Mg₈RhAu₂ [C2/m] / DFT-r2SCAN / plasma frequency 5.66 eV / rms Fermi velocity 8.04 ×10⁵ m/s / resistivity times mean free path 13.1 ×10⁻¹⁶ Ω m² / lowest plasma frequency 4.76 eV / highest plasma frequency 6.16 eV / resistivity times mean free path along best axis 11.2 ×10⁻¹⁶ Ω m²
Ir2HfGa [I4/mmm] / DFT-r2SCAN / plasma frequency 5.57 eV / rms Fermi velocity 9.54 ×10⁵ m/s / resistivity times mean free path 15.3 ×10⁻¹⁶ Ω m² / lowest plasma frequency 2.38 eV / highest plasma frequency 9.05 eV / resistivity times mean free path along best axis 5.90 ×10⁻¹⁶ Ω m²
Ca5Mg3 [P4/mmm] / DFT-r2SCAN / plasma frequency 4.64 eV / rms Fermi velocity 5.57 ×10⁵ m/s / resistivity times mean free path 13.8 ×10⁻¹⁶ Ω m² / lowest plasma frequency 4.56 eV / highest plasma frequency 4.68 eV / resistivity times mean free path along best axis 13.7 ×10⁻¹⁶ Ω m²
La₆Rh₂Sn [C2/m] / DFT-r2SCAN / plasma frequency 2.83 eV / rms Fermi velocity 3.26 ×10⁵ m/s / resistivity times mean free path 21.4 ×10⁻¹⁶ Ω m² / lowest plasma frequency 2.65 eV / highest plasma frequency 3.08 eV / resistivity times mean free path along best axis 18.4 ×10⁻¹⁶ Ω m²
Ca₂MgGeN [P4/mmm] / DFT-r2SCAN / plasma frequency 3.26 eV / rms Fermi velocity 4.82 ×10⁵ m/s / resistivity times mean free path 24.4 ×10⁻¹⁶ Ω m² / lowest plasma frequency 2.18 eV / highest plasma frequency 4.73 eV / resistivity times mean free path along best axis 12.7 ×10⁻¹⁶ Ω m²
Mg₆Ga₅Sn [Cmmm] / DFT-r2SCAN / plasma frequency 8.99 eV / rms Fermi velocity 13.1 ×10⁵ m/s / resistivity times mean free path 8.42 ×10⁻¹⁶ Ω m² / lowest plasma frequency 8.52 eV / highest plasma frequency 9.28 eV / resistivity times mean free path along best axis 8.11 ×10⁻¹⁶ Ω m²
CaIr₂Al₉ [P6/mmm] / DFT-r2SCAN / plasma frequency 3.55 eV / rms Fermi velocity 7.96 ×10⁵ m/s / resistivity times mean free path 32.3 ×10⁻¹⁶ Ω m² / lowest plasma frequency 3.33 eV / highest plasma frequency 3.96 eV / resistivity times mean free path along best axis 28.0 ×10⁻¹⁶ Ω m²
Mo₂AlB₂ [P4/mbm] / DFT-r2SCAN / plasma frequency 4.49 eV / rms Fermi velocity 4.31 ×10⁵ m/s / resistivity times mean free path 11.7 ×10⁻¹⁶ Ω m² / lowest plasma frequency 3.78 eV / highest plasma frequency 5.64 eV / resistivity times mean free path along best axis 8.01 ×10⁻¹⁶ Ω m²